Calculated properties

With VASP (PBEsol with hybrid band edges), we obtain for WSe$_{2}$ doped to 10^20.65 cm⁻³ with niobium, grown at 1100 °C in 10^−3 bar of hydrogen with the anion chemical potential a fraction 0.65 of the way from the anion-poor to the anion-rich limit, and subsequently annealed at 775 °C a log₁₀ of the free-hole density n$_{h}$ in cm⁻³ of 20.65, an acceptor energy level of 0.139 eV, a log10 dopant solubility [cm^-3] of 20.86 and a thermodynamic supersaturation of -0.140 eV.

Calculations on Si, doped with 10^20.3 cm⁻³ Ga, grown at 750 °C with VASP (PBEsol) yield a log₁₀ of the free-hole density n$_{h}$ in cm⁻³ of 20.30, an acceptor energy level of 0.0362 eV, a compensating charge density (log10 of the value in cm⁻³) of 14.37 and a thermodynamic supersaturation of 0.261 eV.